We ran r²SCAN on a (112̄0)-oriented Sm₄Mg₃Al surface (R3̄m) (remark: on (11−20), next to Sm) and found that its ETS for H₂ dissociation in r2SCAN is -0.15 eV.